Calculated properties

Li₂ClF (P4/mmm) by DFT (PBEsol) (remark: doubtful: the cell and its end members may not have kept one structure) -> energy of mixing from LiF and LiCl in the Fm-3m structure 174.7 meV/atom